| compound | case | functional | remark | D(0 K) [eV] |
|---|---|---|---|---|
| dissociation of ReO$_3$H⁻ into ReO$_2$H⁻ and O in the gas phase | - | ωB97M-V//ωB97X-D3(BJ) | not checked against measurements | 5.70 |
| gas-phase unimolecular decomposition of the PFBr cation to PBr + F⁺ | - | ωB97M-V//ωB97X-D3(BJ) | not checked against measurements | 13.79 |
| gas-phase dissociation SeEtF⁻ → SeEt + F⁻ | - | ωB97M-V//ωB97X-D3(BJ) | not checked against measurements | 1.01 |
| gas-phase dissociation Si(SiMe3)F2⁻ → SiF2 + SiMe3⁻ | - | ωB97M-V//ωB97X-D3(BJ) | not checked against measurements | 1.98 |
| the gas-phase dissociation isoprene⁺ → CH2CHCCH2 + CH3⁺ | parent molecule: 2-methyl-1,3-butadiene | ωB97M-V//ωB97X-D3(BJ) | not checked against measurements | 5.00 |
| gas-phase dissociation AlH2(NEt2)⁺ → AlH(NEt2)⁺ + H | - | ωB97M-V//ωB97X-D3(BJ) | not checked against measurements | 1.73 |
| SiF$_3$⁺ formation from gaseous SiF$_4$⁺ by neutral loss of F | - | ωB97M-V//ωB97X-D3(BJ) | not checked against measurements; unsure, as CCSD(T) disagrees | 0.91 |
| gas-phase dissociation SnCl3(NMe2)⁻ → SnCl2(NMe2)⁻ + Cl | - | ωB97M-V//ωB97X-D3(BJ) | not checked against measurements | 2.15 |
| the gas-phase dissociation GaCl(OH)2⁻ → GaCl(OH)⁻ + OH | - | ωB97M-V//ωB97X-D3(BJ) | not checked against measurements | 2.58 |
| the gas-phase dissociation Ta(NtBu)Cl3⁺ → TaCl3⁺ + NtBu | - | ωB97M-V//ωB97X-D3(BJ) | not checked against measurements | 4.64 |
| the gas-phase dissociation InMe(OMe)⁻ → InMe⁻ + OCH3 | - | ωB97M-V//ωB97X-D3(BJ) | not checked against measurements | 3.43 |
| gas-phase dissociation PCl2(OEt)⁺ → PCl2 + OEt⁺ (rearranged) | - | ωB97M-V//ωB97X-D3(BJ) | not checked against measurements | 0.79 |
| the gas-phase dissociation Mo(CO)(NO)⁺ → Mo(CO)⁺ + NO | - | ωB97M-V//ωB97X-D3(BJ) | not checked against measurements; unsure, as CCSD(T) disagrees; spin-contaminated | 1.79 |
| breakup of the free negative ion WS$_3$⁻ into WS$_2$ and S⁻ fragments | - | ωB97M-V//ωB97X-D3(BJ) | not checked against measurements; a ground state's spin is unsure | 6.28 |
| dissociation of Si$_3$Cl$_8$⁻ into SiCl$_3$SiClSiCl$_3$⁻ and Cl in the gas phase | parent molecule: octachlorotrisilane | ωB97M-V//ωB97X-D3(BJ) | not checked against measurements | 2.53 |
| the gas-phase dissociation SiF3(OSiMe3)⁺ → SiF3⁺ + OSiMe3 | - | ωB97M-V//ωB97X-D3(BJ) | not checked against measurements | 5.54 |
| gas-phase dissociation ZnH(SMe)⁺ → Zn(SMe) + H⁺ | - | ωB97M-V//ωB97X-D3(BJ) | not checked against measurements | 8.05 |
| Ta(O)H⁺ formation from gaseous Ta(O)H$_2$⁺ by neutral loss of H | - | ωB97M-V//ωB97X-D3(BJ) | not checked against measurements; a ground state's spin is unsure | 2.88 |
| anion fragmentation (C$_2$HF⁻ → CF + CH⁻, gas phase) | parent molecule: fluoroacetylene | ωB97M-V//ωB97X-D3(BJ) | not checked against measurements; the ion is at best metastable | 5.95 |
| the gas-phase dissociation TeBr(NH2)⁻ → Te(NH2)⁻ + Br | - | ωB97M-V//ωB97X-D3(BJ) | not checked against measurements | 2.22 |
| gas-phase dissociation TaF5(OMe2)⁺ (in loosely held pieces) → TaF4(OMe2) + F⁺ | - | ωB97M-V//ωB97X-D3(BJ) | not checked against measurements | 13.16 |
| gas-phase dissociation SiCl2(NMe3)⁻ (in loosely held pieces) → SiCl(NMe3) + Cl⁻ | - | ωB97M-V//ωB97X-D3(BJ) | not checked against measurements | 1.04 |
| gas-phase dissociation AlMe2I⁺ → AlMe2 + I⁺ | - | ωB97M-V//ωB97X-D3(BJ) | not checked against measurements | 5.11 |
| gas-phase dissociation Ta(O)Me⁻ → TaO⁻ + CH3 | - | ωB97M-V//ωB97X-D3(BJ) | not checked against measurements | 3.06 |